DFT results

[PBEsol ΔSCF on r2SCAN+rVV10 geometries] hydroxylated monoclinic HfO2(-111), with 2.3 terminal OH and 2.3 bridging OH per nm², Si atom (in C2H6ClSi; bonded to 2 C and Cl, and to O of the surface) of reacted SiMe2Cl2 (split into C2H6ClSi (on Hf and O) and Cl (on Hf)), coverage 0.76 per nm² (remark: its lab check passed, but had no case like this; other products may be lower): BE(Si 2p3/2) relative to E_vac of the surface prior to adsorption (single-line experimental calibration) = 106.54 eV
[PBEsol ΔSCF on r2SCAN+rVV10 geometries] chlorine-terminated silicon (111) with one chlorine atom on each outermost silicon atom, surface Si atom (bonded to 3 Si, and to F of the adsorbate; 1.3 Å below the adsorbate-free surface's top heavy atom) beside reacted XeF2 (split into Xe (with no bond to the surface) and 2 × F (on Si)), surface concentration Γ = 0.87 nm⁻² (remark: its lab check passed, but had no case like this; other products may be lower): BE(Si 2p3/2) relative to E_vac of the surface prior to adsorption (single-line experimental calibration) = 105.81 eV, Si 2p3/2 relative binding energy (substrate line set to zero) = 0.68 eV
[r2SCAN ΔSCF on r2SCAN+rVV10 geometries] Si0.5Ge0.5(100)-(2×1), with one Cl on each dimer atom, surface Si atom (bonded to Cl, Si and 2 Ge, and to N of the adsorbate; 1.9 Å below the adsorbate-free surface's top heavy atom) beside intact adsorbed aniline, coverage 0.82 per nm² (remark: one random arrangement of the alloy): BE(Si 2p3/2) relative to E_vac of the surface prior to adsorption (single-line experimental calibration) = 106.57 eV, Si 2p3/2 relative binding energy (substrate line set to zero) = 1.26 eV, Si 2p3/2 initial-state shift vs. the substrate line = 1.11 eV, relaxation contribution to the Si 2p3/2 chemical shift with respect to the substrate peak = 0.15 eV
[HSE06 ΔSCF on r2SCAN+rVV10 geometries] bare β-Si3N4(0001), surface Si atom (bonded to 3 N, and to N of the adsorbate; 0.2 Å below the adsorbate-free surface's top heavy atom; Si-N 1.63 to 1.78 Å, Si-adsorbate N 1.86 Å) beside intact adsorbed SiH2(NHtBu)2, coverage 0.67 per nm² (remark: its lab check passed, but had no case like this; the surface is metastable, as it has a lower form; partly dissociated, with a bond stretched by over 18%; at best metastable, as a reacted form is lower): BE(Si 2p3/2) relative to E_vac of the surface prior to adsorption (single-line experimental calibration) = 106.74 eV, Si 2p3/2 relative binding energy (substrate line set to zero) = -0.07 eV